First-principles data

According to r²SCAN+rVV10 with HSE06 band edges, N on Se's site in Ga4SnSb2Se (I-42m) (in the growth that favours it most) has a formation energy with Fermi level at valence band top (charge 0) of 2.04 eV and a formation energy with Fermi level at valence band top (charge -1) of 2.06 eV.